When ZnSnO<sub>2</sub> [P4mm] is calculated with r²SCAN+D3(BJ), the formation energy is -1.3 eV per atom. When ScInSi<sub>2</sub>O<sub>7</sub> [C2] (-2% biaxial strain in the (010) plane) is calculated with DFT (PBE), the hole mass (harmonic mean over directions) is 2.333 m_e. We ran rigid-ion Morse (force field) on beta-Li<sub>2</sub>TiO<sub>3</sub> (+1% biaxial strain in the (100) plane) and found that its energy relative to the unstrained cell is 0.966 meV/atom and its mean in-plane stress, positive in tension is 1.662 GPa. We ran DFT (PBEsol) on a nanosheet of BiSbSe<sub>3</sub> and found that its ionization potential is 5.6 eV.